DFT results

Q: What does r2SCAN+rVV10 give for P21/c La2Si2O7(011) on Pnma NdGaO3(100)?
A: The work of separation (WoS) is 1.31 J/m^2, the minimum atom–atom distance between film and substrate is 2.38 Å and the interfacial dipole is -2.97 eV.

Q: What does r2SCAN+rVV10 give for a bilayer with GeI2 on top of MoS2?
A: The Eb is 13.3 meV Å⁻², the interlayer separation is 3.58 Å and the interfacial dipole is -0.0929 eV.

Task: estimate the r2SCAN+rVV10 result for BeSe(100) (F-43m)/Cu2ZnSnS4(001) (I-4), fit 3.
Answer: work of separation (WoS) 1.70 J/m^2 and minimum atom–atom distance between film and substrate 2.04 Å

Q: What does r2SCAN+rVV10 with HSE06 band edges give for GaSe on PdS2?
A: The Ec(GaSe) - Ec(PdS2) is 0.610 eV.

Q: What does r2SCAN+rVV10 with HSE06 band edges give for a SiC(110) (F-43m)/TiPtGe(110) (F-43m) junction?
A: The Ev(SiC) - Ev(TiPtGe) is -0.880 eV and the Ec(SiC) - Ec(TiPtGe) is -0.160 eV.

Q: What does r2SCAN with hybrid band edges give for amorphous Ta0.7La0.3O1.89N0.21 on a 4H-SiC substrate (remark: a learned potential made the glass)?
A: The Ev(4H-SiC) - Ev(Ta0.7La0.3O1.89N0.21) is 1.75 eV.

Q: What does r2SCAN+rVV10 give for CuGaTe2(110) (I-42d)/AgCuS(010) (Cmcm)?
A: The work of separation (WoS) is 0.477 J/m^2, the minimum atom–atom distance between film and substrate is 2.29 Å and the interfacial dipole is -0.535 eV.

Task: estimate the r2SCAN+rVV10 with HSE06 band edges result for an Ag2SO4(111) (Fddd)/ZrSiO4(110) (I4_1/amd) junction.
Answer: Ev(Ag2SO4) - Ev(ZrSiO4) 1.18 eV and Ec(Ag2SO4) - Ec(ZrSiO4) -2.15 eV

Q: What does r2SCAN+rVV10 with HSE06 band edges give for R-3c CaCO3(10-14) on Pna21 CdP2(100)?
A: The Ev(CaCO3) - Ev(CdP2) is -2.87 eV and the Ec(CaCO3) - Ec(CdP2) is 2.15 eV.

Task: estimate the r2SCAN+rVV10 with HSE06 band edges result for Fm-3m Rb2Te(111) on R-3m Ca2Pt3O8(0001).
Answer: Ev(Rb2Te) - Ev(Ca2Pt3O8) 0.972 eV and Ec(Rb2Te) - Ec(Ca2Pt3O8) 0.530 eV

Task: estimate the r2SCAN+rVV10 result for P4/mmm FeNi(101) on F-43m NiMnSb(111).
Answer: work of separation (WoS) 3.42 J/m^2, minimum atom–atom distance between film and substrate 2.41 Å and ΔΦ (FeNi relative to NiMnSb) 1.23 eV

Q: What does r2SCAN+rVV10 give for F-43m CuBr(110) on I-42d CuInS2(110)?
A: The work of separation (WoS) is 0.804 J/m^2, the minimum atom–atom distance between film and substrate is 2.17 Å and the interfacial dipole is -0.444 eV.

Task: estimate the r2SCAN+rVV10 with HSE06 band edges result for Pm-3m LuMg(111) on P42/mnm GeO2(101) (remark: this method failed a lab check: a barrier's change between two metals on one substrate).
Answer: n-type Schottky barrier -0.144 eV and p-type Schottky barrier 3.89 eV

Q: What does r2SCAN+rVV10 with HSE06 band edges give for an AlGa3N4(010) (Cm) [wurtzite (11-20)]/AlGaN2(100) (Pmc2_1) [wurtzite (11-20)] junction?
A: The Ev(AlGa3N4) - Ev(AlGaN2) is 0.272 eV and the Ec(AlGa3N4) - Ec(AlGaN2) is -0.384 eV.

Task: estimate the r2SCAN+rVV10 with HSE06 band edges result for a bilayer with HfS2 on top of MoTeS (remark: this method failed a lab check: barrier for holes).
Answer: Ev(MoTeS) - Ev(HfS2) 0.628 eV

Q: What does r2SCAN+rVV10 give for Fm-3m Pt(110) on Pnma LaAsTe(101), fit 2 (remark: this method failed a lab check: work of separation)?
A: The work of separation (WoS) is 2.25 J/m^2.